{"compound": "Hf2SeS3", "space_group": "Pm", "method": "r2SCAN+D3(BJ)", "calculated VBM–CBM gap [eV]": 1.07}